First-principles data

PBEsol+SOC run on Au2Sc, (001) thin film, ~13 Å thick, outermost Au replaced by Li (remark: doubtful) finished: density of states within about 0.2 eV of the Fermi energy = 0.505 states/eV per atom
MACE-MPA-0 (machine-learned potential) run on In4Sb3As (P-43m, #215), Sb_As⁰, pure-element reservoirs, 32-atom supercell finished: formation energy E_f = 0.2 eV